Calculated properties

According to r2SCAN meta-GGA, Si substituting for Al in monoclinic Ga$_2$AlPAs$_2$ (C2) (substituted fraction x = 1/6) has a unit-cell edge length a of 5.604 angstrom, a lattice constant b of 16.76 angstrom, a c lattice constant of 5.597 angstrom, a mean distance between the dopant and its 4 nearest neighbours of 2.377 angstrom and a volume change per atom of -0.161 %.

At the r2SCAN meta-GGA level, W substituting for Nb (8-fold site) in NaNb3O8 (Ibam) (1 in 6) shows a unit-cell edge length a of 7.334 angstrom, a lattice constant b of 10.30 angstrom, a c lattice constant of 7.028 angstrom, a mean distance between the dopant and its 8 nearest neighbours of 2.053 angstrom and a volume change per atom of -0.803 %.

According to r2SCAN meta-GGA, triclinic Hf$_3$Te (P1) has a unit-cell edge length a of 5.596 angstrom, a lattice constant b of 8.410 angstrom and a c lattice constant of 8.410 angstrom.

According to r2SCAN meta-GGA, orthorhombic SrSn$_2$Te$_3$ (Pmc2$_1$) has a unit-cell edge length a of 4.353 angstrom, a lattice constant b of 11.89 angstrom and a c lattice constant of 7.980 angstrom.